Calculated properties

CH$_{2}$CHCH(a) → CHCHCH(a) + H(a) on the Cu(111) facet was studied in harmonic transition-state theory on RPBE//rev-vdW-DF2, where its log₁₀ of the forward rate constant k$_{f}$ (s⁻¹) at 200 °C equals 2.5, its log₁₀ of the forward rate constant k$_{f}$ (s⁻¹) at 300 °C equals 4.4, its log₁₀ of the forward rate constant k$_{f}$ (s⁻¹) at 400 °C equals 5.7 and its log10 k$_{b}$ (s⁻¹ per site, unit coverages) at 300 °C equals 8.1.